| formula | symmetry | system | theory | remark | result |
|---|---|---|---|---|---|
| LiHg2AlSe4 | I-4 | (102) surface | r2SCAN+rVV10 | - | E<sub>surf</sub> 0.46 J/m2 |
| ilmenite magnesium metastannate | - | - | HSE06 with spin-orbit coupling where it matters, at 300 K | - | electron density-of-states effective mass (HSE06) 0.32 mₑ |
| CoNbTe<sub>2</sub> (cobalt niobium telluride) | P2<sub>1</sub>/c | (100)-oriented surface | r2SCAN+rVV10 | - | E<sub>surf</sub> 0.21 J/m2 |
| NaLi<sub>15</sub>Ta<sub>16</sub>O<sub>48</sub> (sodium lithium tantalum oxide) | P-1 | (001)-oriented surface | DFT (r2SCAN) | may be polar | E<sub>surf</sub> 0.90 J/m2 |
| KMgSb (potassium magnesium antimonide) | P4/nmm | - | hybrid DFT (HSE06) | - | theoretical smallest valence-to-conduction band separation at the same k-point 1.87 eV; theoretical fundamental gap including spin–orbit effects 1.66 eV |
| CuTeSe | P2<sub>1</sub>3 | - | RPBE | on (100) | areal double-layer capacitance C<sub>dl</sub> from DFT-RPBE 14.2 μF/cm²; E<sub>pzc</sub> from RPBE 0.04 V |
| Li-Mg compound Li<sub>2</sub>Mg<sub>7</sub> | Immm | no spin | r2SCAN+rVV10 | - | formation energy from the elements -0.01 eV atom⁻¹ |
| Cu4SbP10 | R3m | (10-11) surface | the study of adsorption in HSE06+D4 (starting from r2SCAN's structures) | - | ΔE<sub>ads</sub> of H (HSE06-D4) -0.33 eV; CO adsorption energy (HSE06+D4) -0.90 eV; hydrogen adsorption energy minus CO adsorption energy from HSE06 with the D4 dispersion correction 0.57 eV |
| ordered ZnTe<sub>0.2</sub>Se<sub>0.8</sub> | R3m | (11-23)-oriented surface | DFT (r2SCAN) | - | E<sub>surf</sub> 0.46 J/m2 |
| BaBi<sub>2</sub>O<sub>4</sub> (barium bismuth oxide) | C2/m | - | G0W0@r2SCAN (with r2SCAN's spin-orbit coupling added) | - | minimum vertical band gap from one-shot GW with spin-orbit coupling 4.04 eV; theoretical direct QP gap minus fundamental QP gap (G_0W_0, SOC included) 0.02 eV |
| CaLa2SnO6 | R-3 | - | DFT (r2SCAN) | - | magnetic moment per atom 0.00 μ_B/atom |
| ZnSc<sub>6</sub>S<sub>4</sub> (zinc scandium sulfide) | Cmcm | - | DFT (r2SCAN) | - | mean atomic volume 18.8 Å³ per atom |
| Ga3O3(PO4) | R3m | (31-42) surface | DFT (r2SCAN) | may be polar | E<sub>surf</sub> 1.55 J/m2 |
| NaBiTe<sub>2</sub> (sodium bismuth telluride) | R-3m | - | DFT (r2SCAN) | - | mean atomic volume 33.0 Å³ per atom |
| wurtzite zinc(II) sulfide | - | Li interstitial (Li<sub>i</sub>) | a hydrogen-like model (on r2SCAN's band mass) | a hydrogen-like estimate | donor depth below E<sub>c</sub> 0.04 eV; deepest defect energy level (above the VBM or below the CBM, whichever is closer) 0.04 eV |
| Gd2Ni2In | Cmmm | (111) surface | DFT (r2SCAN) | - | work function 3.52 eV |